Calculated properties

We ran r²SCAN on HSE06 geometries on Zn at the B position in c-BN (charge 0, spin 1/2, about C3v symmetry, nucleus: B with 4 N at 1.50 to 1.58 Å, 3.19 Å from the atom with the most spin, mean of 6 alike) (remark: in a test radical the isotropic part was over 25% off the all-electron value) and found that its a_iso(¹¹B) is -2.51 MHz and its A_dip(¹¹B) (A∥ = A_iso + 2A_dip) is 0.34 MHz.
When the (B_Ga–Zn_Ga) defect complex in wurtzite GaN (charge 0, spin 1/2, about C1 symmetry, nucleus: B with 3 N at 1.49 to 1.55 Å, part of the defect, 2.78 Å from the atom with the most spin) is calculated with DD-PBE0 on HSE06 geometries, the a_iso(¹¹B) is -0.67 MHz, the A_dip(¹¹B) (A∥ = A_iso + 2A_dip) is 0.58 MHz, the ¹¹B nuclear quadrupole coupling eQV_zz/h is 3.56 MHz and the spin density integrated over the atom's Voronoi cell is -0.001 electrons.